- cubic La3Au3As4 (I-43d): r2SCAN calculated band gap Eg 0.78 eV
- monoclinic InGaSeTe (Cm), biaxially strained by -0.75% in the (100) plane: HSE06@PBE calculated band gap Eg 0.83 eV